[DFT-r2SCAN] PuNi5 in #191: density of states at the Fermi level with spin-orbit coupling = 1.02 per eV per atom